DFT results

HSE06 predicts that TiCeBa₄O₈ [No. 65] has a calculated minimum direct band gap of 4.23 eV.